First-principles data

C15 ZrV2 (Fd-3m) by rev-vdW-DF2 → near-Fermi-level density of states (DOS, window half-width ≈ 0.4 eV) 1.612 states/eV per atom
InVC2 (No. 156) by GGA-PBE → lattice parameter along the a axis 3.510 angstrom, cell length c 10.53 angstrom